Simulation summary

Calculations on Zn<sub>2</sub>SeS (Pmc2<sub>1</sub>) with GW (G0W0@PBEsol) yield an energy at which optical absorption first reaches 10 per micrometre of 4.155 eV, a R(589 nm) of 18.49 %, a refractive index at 589 nm of 2.509, a k at 589 nm of 0.000, a refractive index at 193 nm of 2.612 and a k at 193 nm of 1.850. Calculations on Hf<sub>2</sub>ZrSnO<sub>8</sub> (P-42m) with TPSS yield an energy at which optical absorption first reaches 10 per micrometre of 4.302 eV, a R(589 nm) of 16.08 %, a refractive index at 589 nm of 2.339, a k at 589 nm of 0.000, a refractive index at 193 nm of 2.525 and a k at 193 nm of 1.077. With HSEsol, we obtain for Sr5BiPO2 (Cm) (on the lattice of Ba5BiPO2) an energy at which optical absorption first reaches 10 per micrometre of 1.928 eV, a R(589 nm) of 30.54 %, a refractive index at 589 nm of 3.303, a k at 589 nm of 0.709, a refractive index at 193 nm of 1.219 and a k at 193 nm of 1.177. With r2SCAN, we obtain for MgSc<sub>2</sub>HfN<sub>4</sub> (P2/m) an energy at which optical absorption first reaches 10 per micrometre of 1.789 eV, a R(589 nm) of 30.05 %, a refractive index at 589 nm of 3.253, a refractive index at 193 nm of 2.781 and a k at 193 nm of 1.500. With r2SCAN, we obtain for orthorhombic CaZrO<sub>3</sub> (Pnma) ([010] axis strained uniaxially by -0.8%) an energy at which optical absorption first reaches 10 per micrometre of 4.940 eV, a R(589 nm) of 12.78 %, a refractive index at 589 nm of 2.113, a k at 589 nm of 0.000, a refractive index at 193 nm of 2.552 and a k at 193 nm of 1.259. Experiment gives unstrained CaZrO3 (orthorhombic perovskite, Pnma) a refractive index of 2.05 (at 589 nm, least principal value). With r2SCAN, we obtain for Pb<sub>2</sub>GeO<sub>4</sub> (I4/mmm) an energy at which optical absorption first reaches 10 per micrometre of 3.346 eV, a R(589 nm) of 21.04 %, a refractive index at 589 nm of 2.695, a k at 589 nm of 0.000, a refractive index at 193 nm of 2.661 and a k at 193 nm of 1.640. With mTASK, we obtain for InAl<sub>3</sub>As<sub>3</sub>P (Amm2) an energy at which optical absorption first reaches 10 per micrometre of 3.653 eV, a R(589 nm) of 21.88 %, a refractive index at 589 nm of 2.758, a k at 589 nm of 0.000, a refractive index at 193 nm of 2.333 and a k at 193 nm of 2.695. Calculations on orthorhombic ZnSiN<sub>2</sub> (Pna2<sub>1</sub>) (under +3.6% shear between [100] and [010]) with DD-RSH-CAM yield an energy at which optical absorption first reaches 10 per micrometre of 6.717 eV, a R(589 nm) of 11.92 %, a refractive index at 589 nm of 2.054, a k at 589 nm of 0.000, a refractive index at 193 nm of 2.521 and a k at 193 nm of 0.123. Experimentally, ZnSiN2 (Pna21) has a refractive index of 2.18 (film, at 676.4 nm, in the basal plane, TM guided mode, assumed to be n_y). Calculations on InAlGe<sub>2</sub>O<sub>7</sub> (C2/m) with r2SCAN yield an energy at which optical absorption first reaches 10 per micrometre of 4.801 eV, a R(589 nm) of 9.265 %, a refractive index at 589 nm of 1.875, a k at 589 nm of 0.000, a refractive index at 193 nm of 2.085 and a k at 193 nm of 0.421. Calculations on In<sub>2</sub>Al<sub>5</sub>Sb<sub>6</sub>As (R3m) with PBE0-1/3 yield an energy at which optical absorption first reaches 10 per micrometre of 3.418 eV, a R(589 nm) of 26.79 %, a refractive index at 589 nm of 3.145, a k at 589 nm of 0.053, a refractive index at 193 nm of 1.897 and a k at 193 nm of 3.123. Calculations on SrCa3Zn2N2As2 (Pm) with r2SCAN yield an energy at which optical absorption first reaches 10 per micrometre of 2.430 eV, a R(589 nm) of 29.60 %, a refractive index at 589 nm of 3.385, a k at 589 nm of 0.080, a refractive index at 193 nm of 1.734 and a k at 193 nm of 1.725. Calculations on α-GeS with r²SCAN+rVV10 yield an energy at which optical absorption first reaches 10 per micrometre of 2.147 eV, a R(589 nm) of 39.34 %, a refractive index at 589 nm of 4.332, a refractive index at 193 nm of 1.583 and a k at 193 nm of 2.797. Experiment gives it a refractive index of 3.48 (at 589 nm). With PBEsol, we obtain for Ga<sub>2</sub>Al<sub>2</sub>NAs<sub>3</sub> (P-4m2) (ε<sub>biax</sub> = +1.5% in the (001) plane) an energy at which optical absorption first reaches 10 per micrometre of 1.448 eV, a R(589 nm) of 31.80 %, a refractive index at 589 nm of 3.406, a k at 589 nm of 0.750, a refractive index at 193 nm of 1.297 and a k at 193 nm of 2.599. With HSE06, we obtain for Sc<sub>4</sub>P<sub>2</sub>SbAsO<sub>16</sub> (Immm) (uniaxial strain ∥ [010]: +2.4%, transverse dimensions constant) an energy at which optical absorption first reaches 10 per micrometre of 6.105 eV, a R(589 nm) of 10.76 %, a refractive index at 589 nm of 1.977, a k at 589 nm of 0.000, a refractive index at 193 nm of 2.607 and a k at 193 nm of 0.313. With r²SCAN+D3(BJ), we obtain for POCl<sub>3</sub> (Pmn2<sub>1</sub>) (at 1.5 GPa) an energy at which optical absorption first reaches 10 per micrometre of 6.038 eV, a R(589 nm) of 7.439 %, a refractive index at 589 nm of 1.750, a k at 589 nm of 0.000, a refractive index at 193 nm of 2.189 and a k at 193 nm of 0.264. With HSE06, we obtain for Ag<sub>2</sub>GeSTe<sub>2</sub> (Cmc2<sub>1</sub>) ([100] axis strained uniaxially by +0.8%) an energy at which optical absorption first reaches 10 per micrometre of 1.391 eV, a R(589 nm) of 30.62 %, a refractive index at 589 nm of 3.060, a k at 589 nm of 1.076, a refractive index at 193 nm of 1.853 and a k at 193 nm of 1.857. Calculations on SrCaS<sub>4</sub> (P4/nbm) with HSE06 yield an energy at which optical absorption first reaches 10 per micrometre of 4.017 eV, a R(589 nm) of 15.96 %, a refractive index at 589 nm of 2.330, a k at 589 nm of 0.000, a refractive index at 193 nm of 2.724 and a k at 193 nm of 1.990. Calculations on NiN<sub>4</sub>H<sub>6</sub>O<sub>4</sub> (C2/m) (at 6 GPa) with GAM yield an energy at which optical absorption first reaches 10 per micrometre of 2.232 eV, a R(589 nm) of 20.98 %, a refractive index at 589 nm of 2.634, a k at 589 nm of 0.356, a refractive index at 193 nm of 1.225 and a k at 193 nm of 0.042. Calculations on LiAgCrO<sub>4</sub> (I-4) (uniaxial strain ∥ [001]: +3.6%, transverse dimensions constant) with HSE06 yield an energy at which optical absorption first reaches 10 per micrometre of 3.575 eV, a R(589 nm) of 10.88 %, a refractive index at 589 nm of 1.984, a k at 589 nm of 0.000, a refractive index at 193 nm of 1.953 and a k at 193 nm of 0.723. With HSE06, we obtain for PbGe<sub>3</sub>Te<sub>4</sub> (R3m) (at 1 GPa) an energy at which optical absorption first reaches 10 per micrometre of 1.363 eV, a R(589 nm) of 56.82 %, a refractive index at 589 nm of 5.261, a k at 589 nm of 3.089, a refractive index at 193 nm of 1.214 and a k at 193 nm of 2.245. With r²SCAN+rVV10, we obtain for InZnI3 (C2/m) an energy at which optical absorption first reaches 10 per micrometre of 3.367 eV, a R(589 nm) of 18.14 %, a refractive index at 589 nm of 2.484, a k at 589 nm of 0.000, a refractive index at 193 nm of 1.591 and a k at 193 nm of 1.290. With SCAN, we obtain for chalcopyrite MgSiAs2 (I-42d) (+1.5% shear strain between [100] and [001]) an energy at which optical absorption first reaches 10 per micrometre of 2.616 eV, a R(589 nm) of 31.31 %, a refractive index at 589 nm of 3.541, a k at 589 nm of 0.012, a refractive index at 193 nm of 1.611 and a k at 193 nm of 2.452. With DD-r²SCANH, we obtain for CdSnO<sub>3</sub> (R-3c) ((0001)-plane biaxial strain: +2%, cell clamped out of plane) an energy at which optical absorption first reaches 10 per micrometre of 3.812 eV, a R(589 nm) of 11.92 %, a refractive index at 589 nm of 2.054, a k at 589 nm of 0.000, a refractive index at 193 nm of 2.179 and a k at 193 nm of 0.460. Calculations on Al<sub>5</sub>H<sub>9</sub> (I4mm) with r²SCAN+D3(BJ) yield an energy at which optical absorption first reaches 10 per micrometre of 3.177 eV, a R(589 nm) of 13.38 %, a refractive index at 589 nm of 2.154, a k at 589 nm of 0.000, a refractive index at 193 nm of 1.881 and a k at 193 nm of 1.120. With PBEsol, we obtain for SiC<sub>2</sub>N<sub>4</sub> (Pn-3m) (ε<sub>biax</sub> = +1.2% in the (111) plane) an energy at which optical absorption first reaches 10 per micrometre of 4.324 eV, a R(589 nm) of 8.071 %, a refractive index at 589 nm of 1.794, a k at 589 nm of 0.000, a refractive index at 193 nm of 1.168 and a k at 193 nm of 1.177. Calculations on Ca4Zr3O10 (I4/mmm) (on the lattice of Sr4Zr3O10) with PBEsol yield an energy at which optical absorption first reaches 10 per micrometre of 4.057 eV, a R(589 nm) of 14.74 %, a refractive index at 589 nm of 2.246, a k at 589 nm of 0.000, a refractive index at 193 nm of 1.720 and a k at 193 nm of 1.399. With r2SCAN, we obtain for YAlO<sub>2</sub>S (P4mm) (ε<sub>biax</sub> = -2.4% in the (001) plane) an energy at which optical absorption first reaches 10 per micrometre of 4.801 eV, a R(589 nm) of 13.69 %, a refractive index at 589 nm of 2.175, a k at 589 nm of 0.000, a refractive index at 193 nm of 2.872 and a k at 193 nm of 1.094. Calculations on H<sub>4</sub>CuO<sub>2</sub>F<sub>2</sub> (C2/m) with HSE12s (remark: doubtful: the result may have an error that comes from the set-up or the analysis) yield an energy at which optical absorption first reaches 10 per micrometre of 10.18 eV, a R(589 nm) of 2.965 %, a refractive index at 589 nm of 1.416 and a refractive index at 193 nm of 1.475. Experiment gives it a refractive index of 1.502 (monoclinic, at 589 nm, least principal value). With PBEsol, we obtain for KNiO<sub>6</sub>I (P312) ([0001] axis strained uniaxially by +2.4%) an energy at which optical absorption first reaches 10 per micrometre of 1.530 eV, a refractive index at 589 nm of 2.525 and a k at 193 nm of 0.164. With evGW@r²SCAN, we obtain for Mg<sub>4</sub>SSe<sub>2</sub>Te (Ama2) an energy at which optical absorption first reaches 10 per micrometre of 5.580 eV, a R(589 nm) of 11.99 %, a refractive index at 589 nm of 2.059, a k at 589 nm of 0.000, a refractive index at 193 nm of 3.286 and a k at 193 nm of 0.836. Calculations on Rb<sub>2</sub>SnH<sub>5</sub>F (I4mm) ([100] axis strained uniaxially by +1.5%) with PBEsol yield an energy at which optical absorption first reaches 10 per micrometre of 4.366 eV, a R(589 nm) of 9.578 %, a refractive index at 589 nm of 1.896, a k at 589 nm of 0.000, a refractive index at 193 nm of 1.914 and a k at 193 nm of 1.310. With mBJ, we obtain for Ca<sub>2</sub>SnSe<sub>4</sub> (Cmmm) an energy at which optical absorption first reaches 10 per micrometre of 2.651 eV, a R(589 nm) of 21.03 %, a refractive index at 589 nm of 2.675, a k at 589 nm of 0.206, a refractive index at 193 nm of 2.219 and a k at 193 nm of 2.296.